Calculated properties

near-interface V_Ga at HfO2/GaN(0001), 6.1 Å deep in GaN from interface 1, the Ga-polar (0001) face of GaN in contact with HfO2, 4-fold N coordinated / r2SCAN (remark: one site in one model; the same calculation in HSE06 missed its lab check) / defect transition level (0/-1) above EV of GaN 0.88 eV
NiSi2 (space group Fm-3m), Cu on Ni's site / r2SCAN (remark: not checked against measurements) / solution energy of Cu relative to bulk Cu and bulk Ni 2.04 eV
Ir (space group #225), pair of hydrogen and nitrogen interstitials, supercell, N_sites = 108 / PBEsol on rescaled r²SCAN geometries (remark: not checked against measurements) / binding energy (most stable structure identified, positive for attraction and negative for repulsion) 0.021 eV
[FeI(H2O)5]+ in water, octahedral geometry, quintet state / B3LYP-D4/C-PCM with no outer waters / highest harmonic vibrational frequency 3832 cm⁻¹
single O vacancy near where HfO2 meets the In-terminated (001) face of InP, 1.2 Å into the amorphous HfO2 from interface 1, the upper cation-terminated (001) face of InP against HfO2, at a site bonded to 2 Hf + 1 In / HSE06 (remark: one site in one model) / net spin polarization N↑ − N↓ in charge state +1 1 Bohr magnetons / min. In-Hf distance across vacancy (charge state +1) 3.27 Å / max. Hirshfeld spin per atom (In, q = +1) 0.44 Bohr magnetons
hydroxylated α-Al2O3(0001) surface with 15.3 bridging OH groups per nm², C atom (in a molecule with no bond to the surface; bonded to 3 H and Si; one of 3 alike) of intact adsorbed SiMe3(OEt), at a coverage of 0.73/nm² / PBEsol ΔSCF on r²SCAN+rVV10 geometries (remark: its lab check passed, but had no case like this) / C 1s core ionization energy (relative to the vacuum level of the surface with no adsorbate, calibrated using one experimental peak) 288.99 eV
five-coordinate site of ScF3(100), ligand transfer F* + BCl3 → Cl* + BFCl2, which hands Cl to a top Sc atom (originally bonded to 5 F; already with 2 Cl in place of as many F), in-plane supercell area: 1.62 nm2 / r²SCAN+rVV10 (remark: not checked against measurements) / E_ads before reaction (negative = bound) -1.32 eV
the aqueous cleavage of the Ti-O bond of Ti(OSiH3)2(OH)-OSiH3 (a cluster model of a silicate of Ti) by H3PO4, 3 further explicit waters, etchant at 1 mol/L, a path on which the metal first binds the new group / ωB97M-V/SMD//B3LYP-D4 (remark: this method missed its lab check; in ωB97M-V/SMD it lies below a neighboring minimum, so is no barrier from that side; includes the metal's uptake of water; the metal may hold too few waters; forms with a further bridge, which can be much lower, were left out) / Gibbs free energy change from the isolated reactants to the second transition state (hydrogen transfer) at 25 °C -9.3 kJ/mol
Zn2SnO4 (P4122) doped to 3.1×10²¹ cm⁻³ with Zr on the Zn sublattice (12.5% of sites), dopants: neutral and periodic, site neighbors: 4 O, lattice: undoped r2SCAN, site symmetry: 1, SOC: off / r2SCAN (remark: not checked against measurements; the host is distorted throughout the cell; another form is close in energy, and other methods may prefer it) / dopant-induced energy shift of the lowest-lying state split from the valence-band edge -0.225 eV / spectral weight of the lowest sublevel of the split valence band edge 16 % / dopant-induced energy shift of the second-lowest-lying state split from the valence-band edge -0.042 eV / spectral weight of the second-lowest VBM-derived level 21 % / doping-induced shift of the third-lowest level into which the valence band edge splits 0.029 eV / weight of the third-lowest level split from the VBM 28 %
H out-diffusion at Al-terminated Al3Ti(110), most weakly bound H of a 10.0 atoms/nm² adlayer (7 per cell), others left on the surface, from its most stable site ≤2.15 Å deep to the most stable surface site, no tunneling / BEEF-vdW + harmonic transition-state theory on rescaled rev-vdW-DF2 geometries and vibrations (remark: not checked against measurements) / lg(k/s⁻¹) at 200 °C 11.7 / lg(k/s⁻¹) at 300 °C 12.0 / lg(k/s⁻¹) at 400 °C 12.2
atomic H adsorbed on Ru(0001) precovered with 1.9 hfac per nm², 1.59 nm² cell, hfac: hexafluoroacetylacetonate / RPBE//rev-vdW-DF2 (remark: the same calculation in rev-vdW-DF2 missed its lab check on clean surfaces) / H2(g)-referenced formation energy -0.58 eV
gas-phase formation of WO(OOH)F3 and HF from WOF4 and H2O2 by protonolysis / ωB97X-D3(BJ) / r(W–F) of the reacting bond in the first reactant 1.85 Å / BO_Mayer(W–F) of the reacting bond in reactant 1 1.02 / Hirshfeld atomic charge on tungsten in reactant 1 1.01 e / r(H-O) for the reacting bond of reactant 2 0.97 Å / Mayer bond order of the reacting H-O bond in the second reactant 0.98
wurtzite AlN (space group P63mc), interstitial N, net spin 0 μB at charge +3 and 1 μB at charge +2 / DD-r²SCAN + one-dimensional multiphonon theory with HSE06 coupling (remark: the carrier changes its orbital on the way; the repulsion is overstated; such values missed their lab check badly, and real capture can be far faster) / hole capture cross-section σp at 300 K via direct multiphonon emission, defect charge q = +2 before capture 1.8e-24 cm²
α-cristobalite SiO2(101) with a single-silanol density of 4.9 nm⁻², band of the O-H stretch of OH bonded to Si (one mode per cell) at the reacting site after the step O-HfCl3* + HCOOH → O-HfCl2(O2CH)* + HCl (earlier: HfCl4 binds at O-H and loses Cl as HCl), slab model with a cell area of 1.6 nm² / rev-vdW-DF2 (remark: such values missed their lab check in r2SCAN+rVV10; the product may have lower forms) / harmonic frequency 3682 cm⁻¹
monoclinic O2Zr, Al–Al defect pair (Al(Zr)–Al(Zr)), charge -1, spin 1/2, about C1 symmetry, nucleus: Zr with 7 O at 2.09 to 2.25 Å, 4.0 Å from the atom with the most spin / r²SCAN on HSE06 geometries (remark: this charge is never the stable one; the isotropic part lacks core polarization; in a test radical the isotropic part was over 25% off the all-electron value) / axial hyperfine parameter b of ⁹¹Zr (defined by A∥ = a + 2b) -0.81 MHz
the gas-phase silylation TaI5 + SiH4 → Ta(SiH3)I4 + HI / ωB97X-D3(BJ) / molar reaction entropy ΔrS at T = 298 K and p = 1 bar 14.9 J/(mol K)